Calculated properties

compound & space group & functional & result \\
\hline
rhombohedral Ru₂RhAl₄ & R3̄m, no. 166 & r²SCAN & mean atomic volume 15 Å³ per atom \\
tetragonal SrIn₂S₄ & I422, no. 97 & PBEsol & harmonic mean of the directional hole effective masses 0.850 m0; Voigt–Reuss–Hill shear modulus 19.82 GPa; Hill-averaged Young's modulus 50.07 GPa; single-crystal elastic constant C11 56.09 GPa; single-crystal elastic constant C12 19.96 GPa \\